* ordered K0.75Na0.25H in R-3m, #166: HSE06 hybrid DFT computed least direct gap 4.54 eV
* Cs2 Hf1 P2 in Ibam, #72: r2SCAN+rVV10 lowest optical vibration at Γ 41 cm⁻¹, highest vibration at Γ, with the longitudinal shift 350 cm⁻¹